Task: estimate the binary-encounter-Bethe (BEB) theory on Hartree-Fock orbitals with an ωB97M-V threshold result for gaseous MoCpH2 (name: (cyclopentadienyl)dihydridomolybdenum) (remark: not checked against measurements; Hartree-Fock's electronic state may differ from DFT's).
Answer: maximum total ionisation cross section by electron impact 16.2 Å² and electron ionization (EI) cross-section peak energy 72 eV

Task: estimate the CCSD(T)//ωB97X-D3(BJ) result for the gas-phase dissociative ionization e⁻ + GeH2Et2 → GeHEt2 + H⁺ + 2 e⁻ (remark: not checked against measurements).
Answer: minimum energy thermochemically required for the reaction at 0 K 17.24 eV